Zr4C3N (R-3m)
functional: r2SCAN+rVV10
remark: doubtful: it includes the strain energy of another functional's geometry
E_form: -1.37 eV per atom

Ta3Nb2N5 (Amm2), biaxial ε_∥ = +1%, (001) plane
functional: DFT-PBEsol
mean density of states in a window of roughly ±0.2 eV centred on E_F: 0.056 states/eV per atom
ΔE vs. the undeformed cell: 5.130 meV/atom
average in-plane normal stress (+ tensile, − compressive): 7.625 GPa

W3MoSe8 (P-6m2), biaxial ε_∥ = -0.5%, (0001) plane
functional: GFN1-xTB (tight binding)
conduction-band effective mass: 0.86 m_0

AlB2N3 (Cmcm), at 4 GPa
functional: r2SCAN+rVV10
computed E_gap: 3.09 eV

AgAlTe2 (I-42d), ε = +3% along [100], all other strain components zero
functional: DFT-HSE06
computed E_gap: 1.97 eV
experimental value: unstrained AgAlTe2 (I-42d): band gap = 2.27 eV

Mo4Se7Te (Cm)
functional: rev-vdW-DF2
remark: doubtful
conduction-band effective mass: 0.56 m_0

In2GaSb3 (P3m1), biaxial ε_∥ = +1.5%, (10-10) plane
functional: DFT-PBEsol
mean density of states in a window of roughly ±0.2 eV centred on E_F: 0.039 states/eV per atom
ΔE vs. the undeformed cell: 3.676 meV/atom
average in-plane normal stress (+ tensile, − compressive): 1.218 GPa

MnCoPt3Ni3 (P-4m2)
functional: SevenNet-l3i5 (machine-learned potential)
lowest optical-branch frequency at the BZ center (negative for an imaginary mode): 84.78 cm-1

PbHgTe2 (R-3m)
functional: WC
remark: doubtful: it includes the strain energy of another functional's geometry
E_form: -0.18 eV per atom

BaSr2Ti3O9 (P-3m1)
functional: DFT-PBE
computed E_gap: 1.76 eV

Ca3CTe (Pm-3m), uniaxial [001] strain of -2.25%
functional: RPBE
lowest optical-branch frequency at the BZ center (negative for an imaginary mode): 62.73 cm-1

Te3MoO12 (Im-3m)
functional: DFT (LDA)
remark: doubtful
computed minimum direct energy gap: 0.610 eV

W2Mo2Se7Te (Cm), biaxial ε_∥ = +0.75%, (100) plane
functional: r2SCAN+rVV10
maximum first-shell bond length around selenium: 2.547 angstrom
out-of-plane strain normal to (100): -0.333 %

Ge3C (P3m1), -1.6% biaxial strain in the (0001) plane
functional: DFT-PBE
remark: doubtful
avg. Fermi velocity v_F: 4.834 10⁵ m/s

CoCuIn (P3m1)
functional: RPBE
mean density of states in a window of roughly ±0.2 eV centred on E_F: 0.925 states/eV per atom
avg. Fermi velocity v_F: 2.880 10⁵ m/s
electron spin polarization in an energy window around E_F: -55.61 %
highest spin moment of any atom: 1.250 μ_B

Cu2Ni3SbO8 (R-3m)
functional: DFT-PBEsol
mean density of states in a window of roughly ±0.4 eV centred on E_F: 0.488 states/eV per atom
electron spin polarization in an energy window around E_F: 71.63 %
highest spin moment of any atom: 0.869 μ_B

CdSnO2 (P4mm)
functional: r2SCAN+rVV10
volume: 16.6 Å3/atom

CuBi (P63/mmc)
functional: DFT-PBE
mean density of states in a window of roughly ±0.2 eV centred on E_F: 0.418 states/eV per atom
avg. Fermi velocity v_F: 8.600 10⁵ m/s

Al4P3As (Cm), -3.6% uniaxial strain along [010], other dimensions held
functional: GLLB-SC
directionally averaged hole effective mass (harmonic mean): 0.366 m_0

ZrCl4 (P2/c), constrained to the SnCl4 lattice
functional: PBE+D3(BJ)
remark: without LO-TO splitting
top zone-centre optical mode: 396 cm-1

Cd2SeTe (R-3m)
functional: r2SCAN+rVV10
mean density of states in a window of roughly ±0.2 eV centred on E_F: 0.218 states/eV per atom
avg. Fermi velocity v_F: 4.321 10⁵ m/s

WTi3O8 (Cmmm)
functional: DFT-r2SCAN
highest spin moment of any atom: 0.710 μ_B

Ta2NbCo9 (P4/mmm), uniaxial [110] strain of +1.5%
functional: DFT (LDA)
mean density of states in a window of roughly ±0.4 eV centred on E_F: 1.060 states/eV per atom
ΔE vs. the undeformed cell: 3.195 meV/atom
uniaxial stress (+ tensile, − compressive): 5.957 GPa

MnZnO2 (P3m1), ferromagnetic (10-11) planes stacked antiferromagnetically
functional: PBE+U
highest spin moment of any atom: 4.404 μ_B

SnSSe (P3m1), biaxial ε_∥ = -1.6%, (0001) plane
functional: SevenNet-0+D3(BJ) (machine-learned potential)
volume: 23.3 Å3/atom

ReSTe (P3m1)
functional: DFT-PBE
mean density of states in a window of roughly ±0.4 eV centred on E_F: 0.699 states/eV per atom

BiSbSe3, 2D form, in-plane strain: -1%, biaxial
functional: DFT (LDA)
remark: without LO-TO splitting
top zone-centre optical mode: 212 cm-1

TbFe2Al10 (Cmcm)
functional: DFT-PBE
volume: 15.6 Å3/atom

GaAl2B3N6 (P3m1), +1.5% shear strain between [11-20] and [1-100]
functional: AM05
conduction-band effective mass: 0.57 m_0

Ga2B2N3As (Pmm2), at 4 GPa
functional: rev-vdW-DF2
directionally averaged hole effective mass (harmonic mean): 0.949 m_0

SrPbSe2 (R-3m)
functional: DFT-PBEsol
volume: 29.4 Å3/atom

GaBAs2 (P-4m2)
functional: DFT-r2SCAN
modulus of rigidity (Hill average): 73.32 GPa
E_Hill: 176.6 GPa
stiffness matrix element C11: 204.8 GPa
stiffness matrix element C12: 28.84 GPa
stiffness matrix element C13: 59.00 GPa